Calculated properties

Within HSE06+D3, SmGaTe2 (R-3m) is found to have an E_f of -1.09 eV atom⁻¹.
Sr2Mn2O5 (Pbam) was studied in r²SCAN, where its E_f equals -2.64 eV atom⁻¹.